HISS run on ZnO, Mo incorporated on the Zn sublattice, net spin 1 μB at charge +3 and 2 μB at charge +2 (remark: such values missed their lab check) finished: reorganization energy in charge state +3, from the optimized geometry of charge state +2 = 1.10 eV, HR factor, q = +3, starting at the q = +2 geometry = 29, effective phonon energy at charge +3, +3/+2 configuration coordinate = 34 meV, reorganization energy in charge state +2, from the optimized geometry of charge state +3 = 1.18 eV, HR factor, q = +2, starting at the q = +3 geometry = 31, effective phonon energy at charge +2, +3/+2 configuration coordinate = 35 meV
HISS run on GaAs, Rh incorporated on the Ga sublattice, net spin 2 μB at charge 0 and 3 μB at charge -1 (remark: the spin is unsure; such values missed their lab check) finished: reorganization energy in charge state 0, from the optimized geometry of charge state -1 = 0.17 eV, HR factor, q = 0, starting at the q = -1 geometry = 11, effective phonon energy at charge 0, 0/-1 configuration coordinate = 15 meV, reorganization energy in charge state -1, from the optimized geometry of charge state 0 = 0.18 eV, HR factor, q = -1, starting at the q = 0 geometry = 11, effective phonon energy at charge -1, 0/-1 configuration coordinate = 15 meV